{"compound": "amorphous-phase InGaZnO₄", "system": "O atom (neighbours Zn at 1.87 Å (which has 4 O), In at 2.07 Å (6 O), In at 2.18 Å (5 O), In at 2.60 Å (6 O)), melt-quench model no. 2, without defects, 1 eV smearing, energy calibration from the experimental ZnO peak position", "method": "LAK with a full core hole on r²SCAN geometries", "remark": "such values missed their lab check; a learned potential made the glass", "O K-edge XANES onset energy at σ = 0.25 Mb [eV]": 531.69, "intensity-weighted mean energy of the O K-edge absorption (528–548 eV) [eV]": 538.48, "O K-edge NEXAFS peak position (1st of 3) [eV]": 533.3, "hν at the 2nd of 3 O K-edge absorption maxima [eV]": 536.7, "energy position of peak 3 of 3 in the O K-edge absorption spectrum [eV]": 538.6}
{"compound": "amorphous-phase In₂O₃", "system": "O atom (neighbours In at 2.13 Å (which has 5 O), In at 2.15 Å (6 O), In at 2.23 Å (6 O), In at 2.35 Å (6 O)), melt-quench model no. 1, without defects, 1 eV smearing, energy calibration from the experimental ZnO peak position", "method": "LAK with a full core hole on r²SCAN geometries", "remark": "such values missed their lab check; a learned potential made the glass", "O K-edge XANES onset energy at σ = 0.25 Mb [eV]": 531.55, "intensity-weighted mean energy of the O K-edge absorption (528–548 eV) [eV]": 538.02, "O K-edge NEXAFS peak position (1st of 2) [eV]": 533.5, "hν at the 2nd of 2 O K-edge absorption maxima [eV]": 536.5}
{"compound": "amorphous In-Ga-Zn oxide (In:Ga:Zn = 3:1:1)", "system": "O atom (neighbours Ga at 1.84 Å (which has 5 O), In at 2.08 Å (6 O), In at 2.14 Å (6 O)), defect-free, quenched sample 1, 1 eV broadening, energy scale calibrated to ZnO's measured peak", "method": "r²SCAN with half a core hole", "remark": "such values missed their lab check; a learned potential made the glass", "O K-edge XANES onset energy at σ = 0.25 Mb [eV]": 531.83, "intensity-weighted mean energy of the O K-edge absorption (528–548 eV) [eV]": 538.76, "photon energy hν of the single maximum in the O K-edge photoabsorption cross-section [eV]": 538.8}
{"compound": "amorphous In-Ga-Zn-O (In:Ga:Zn = 2:1:2)", "system": "O atom (neighbours Zn at 1.91 Å (which has 4 O), In at 2.14 Å (5 O), In at 2.21 Å (6 O), Zn at 2.24 Å (5 O)), melt-quench model no. 2, without defects, 1 eV smearing, energy calibration from the experimental ZnO peak position", "method": "r²SCAN with half a core hole", "remark": "such values missed their lab check; a learned potential made the glass", "O K-edge XANES onset energy at σ = 0.25 Mb [eV]": 531.43, "intensity-weighted mean energy of the O K-edge absorption (528–548 eV) [eV]": 538.55, "O K-edge NEXAFS peak position (1st of 2) [eV]": 534.1, "hν at the 2nd of 2 O K-edge absorption maxima [eV]": 536.9}